SrAl2O4 in P21, interstitial Na | DFT (r2SCAN) | lattice volume expansion due to a single sodium interstitial: 14.7 Å3 | net spin moment change of the simulation cell after inserting one sodium atom: 0.00 μB